Relaxed structures from a DFT study of In on As's site in InGaAs2 (P-4m2); In and Ga in alternate (001) planes (the real alloy is mostly random)

They can include metastable forms, forms that only their symmetry keeps from distorting, and reference structures, such as a clean host or a free molecule. Many lattices were held, and may come from another functional. Learned potentials proposed many of the starting structures, and made any amorphous part.

A supercell with the defect (107 As, 54 Ga and 55 In atoms, charge +2), relaxed in r2SCAN:
216
Lattice="12.459 -12.459 0 12.459 12.459 0 0 0 17.7673" pbc="T T T"
In 8.303 -8.289 0.022
In 12.462 -8.289 0.022
In 4.147 -4.141 0.013
In 8.301 -4.13 -0.001
In 12.464 -4.13 -0.001
In 16.618 -4.141 0.013
In 0.004 0.002 0.022
In 4.146 0.003 0.001
In 16.619 0.003 0.001
In 20.761 0.002 0.022
In 4.158 4.152 0.015
In 16.608 4.151 0.015
In 8.307 8.295 0.019
In 12.458 8.295 0.019
As 12.457 -10.375 1.614
As 8.307 -6.206 1.611
As 12.458 -6.206 1.611
As 16.606 -6.23 1.607
As 4.141 -2.066 1.613
As 8.301 -2.064 1.611
As 12.463 -2.064 1.611
As 16.624 -2.066 1.613
As 20.767 -2.08 1.613
As 4.14 2.072 1.612
As 8.302 2.074 1.607
As 12.463 2.074 1.607
As 16.625 2.072 1.612
As 20.767 2.084 1.614
As 8.301 6.208 1.603
As 12.464 6.208 1.603
As 16.618 6.229 1.607
As 12.457 10.379 1.613
Ga 6.223 6.21 2.95
Ga 10.382 6.203 2.946
Ga 14.543 6.21 2.949
Ga 14.527 -10.388 2.969
Ga 6.237 -6.218 2.962
Ga 10.383 -6.21 2.959
Ga 14.528 -6.218 2.962
Ga 6.223 -2.071 2.957
Ga 10.382 -2.07 2.956
Ga 14.542 -2.071 2.957
Ga 18.697 -2.082 2.969
Ga 6.222 2.066 2.955
Ga 10.382 2.068 2.955
Ga 14.543 2.066 2.955
Ga 18.697 2.07 2.969
Ga 22.841 2.07 2.96
Ga 10.382 10.364 2.961
Ga 14.527 10.377 2.968
As 10.382 -8.304 4.305
As 14.535 -8.307 4.316
As 18.679 -4.173 4.291
As 6.218 -4.145 4.312
As 10.383 -4.142 4.317
As 14.547 -4.145 4.312
As 2.059 -0.003 4.329
As 6.217 -0.002 4.314
As 10.382 -0.002 4.314
As 14.548 -0.002 4.314
As 18.706 -0.003 4.33
As 22.841 -0.009 4.308
As 6.218 4.139 4.307
As 10.383 4.136 4.312
As 14.547 4.138 4.307
As 18.689 4.152 4.316
As 10.382 8.279 4.294
As 14.546 8.286 4.29
In 8.316 -8.271 5.909
In 12.449 -8.271 5.909
In 16.61 -8.303 5.92
In 16.624 -4.154 5.916
In 8.295 -4.128 5.907
In 12.47 -4.128 5.907
In 4.141 0 5.919
In 8.298 -0.002 5.907
In 12.467 -0.002 5.907
In 16.624 0.001 5.92
In 20.789 -0.023 5.932
In 8.296 4.122 5.904
In 12.469 4.122 5.904
In 16.614 4.156 5.92
In 8.296 8.249 5.879
In 12.469 8.249 5.878
In 16.6 8.305 5.916
In 12.435 12.436 5.931
As 12.425 -10.377 7.545
As 8.302 -6.205 7.523
As 12.463 -6.205 7.523
As 16.612 -6.228 7.525
As 4.141 -2.075 7.527
As 8.299 -2.066 7.531
As 12.466 -2.066 7.531
As 16.625 -2.075 7.527
As 20.773 -2.14 7.489
As 4.139 2.077 7.528
As 8.299 2.06 7.528
As 12.466 2.06 7.528
As 16.626 2.077 7.528
As 20.8 2.082 7.545
As 8.303 6.193 7.512
As 12.462 6.193 7.512
As 16.611 6.231 7.525
As 12.452 10.319 7.488
Ga 18.716 -2.14 8.849
Ga 10.383 6.105 8.85
Ga 14.509 10.319 8.849
Ga 14.52 -10.344 8.871
Ga 10.383 -10.049 8.924
Ga 6.225 -6.216 8.876
Ga 14.54 -6.216 8.876
Ga 10.382 -6.087 8.855
Ga 6.218 -2.085 8.878
Ga 14.547 -2.085 8.878
Ga 10.383 -2.043 8.877
Ga 10.383 2.045 8.875
Ga 6.22 2.071 8.877
Ga 14.545 2.071 8.877
Ga 18.705 2.115 8.871
Ga 6.233 6.202 8.867
Ga 14.532 6.202 8.867
Ga 10.383 10.148 8.869
In 22.843 -0.019 10.023
As 14.545 -8.289 10.239
As 6.23 -4.151 10.238
As 14.535 -4.151 10.238
As 18.682 -4.183 10.231
As 1.999 -0.012 10.182
As 6.192 -0.005 10.23
As 10.383 0.002 10.245
As 14.573 -0.005 10.23
As 18.766 -0.012 10.182
As 6.229 4.141 10.235
As 10.382 4.087 10.242
As 14.536 4.141 10.235
As 18.679 4.17 10.239
As 10.384 8.133 10.223
As 14.543 8.276 10.231
As 10.382 -8.083 10.289
As 10.383 -4.079 10.254
In 16.624 -8.291 11.849
In 4.156 -4.158 11.842
In 16.609 -4.159 11.841
In 4.111 0.004 11.847
In 8.283 0.011 11.842
In 12.482 0.011 11.842
In 16.654 0.004 11.847
In 8.304 4.14 11.84
In 12.461 4.139 11.84
In 16.6 4.168 11.848
In 8.305 8.255 11.814
In 12.462 8.254 11.815
In 8.277 -8.233 11.852
In 12.488 -8.233 11.852
In 8.299 -4.122 11.851
In 12.466 -4.122 11.851
In 0.172 0.05 12.057
In 20.594 0.05 12.056
As 4.142 -2.077 13.443
As 16.622 -2.077 13.443
As 4.144 2.083 13.446
As 16.621 2.083 13.446
As 12.455 -10.287 13.506
As 8.299 -6.186 13.478
As 12.466 -6.186 13.478
As 16.613 -6.223 13.459
As 8.299 -2.055 13.458
As 12.466 -2.055 13.458
As 20.792 -2.132 13.453
As 8.302 2.076 13.455
As 12.463 2.076 13.455
As 20.769 2.172 13.506
As 8.304 6.213 13.457
As 12.461 6.212 13.458
As 16.611 6.236 13.459
As 12.432 10.326 13.454
Ga 6.22 -6.212 14.82
Ga 10.382 -6.212 14.819
Ga 14.545 -6.212 14.82
Ga 2.094 -2.083 14.82
Ga 6.226 -2.066 14.809
Ga 10.382 -2.067 14.806
Ga 14.54 -2.066 14.809
Ga 18.671 -2.083 14.82
Ga 2.11 2.101 14.847
Ga 6.228 2.069 14.805
Ga 10.382 2.068 14.804
Ga 14.536 2.069 14.805
Ga 18.654 2.101 14.846
Ga 6.228 6.219 14.809
Ga 10.382 6.217 14.806
Ga 14.537 6.218 14.809
Ga 10.382 -10.367 14.868
Ga 10.382 10.377 14.85
As 10.382 -8.281 16.187
As 14.537 -8.283 16.182
As 18.699 -4.162 16.166
As 6.215 -4.136 16.168
As 10.382 -4.137 16.166
As 14.55 -4.136 16.168
As 2.064 0.001 16.159
As 6.219 0.002 16.162
As 10.383 0.001 16.162
As 14.546 0.002 16.162
As 18.701 0.001 16.159
As 22.841 0 16.182
As 6.22 4.143 16.159
As 10.382 4.142 16.157
As 14.546 4.142 16.159
As 18.687 4.176 16.181
As 10.382 8.29 16.174
As 14.525 8.296 16.167
In 8.303 0.006 17.764
In 12.462 0.006 17.764
In 8.302 4.139 17.756
In 12.463 4.139 17.756
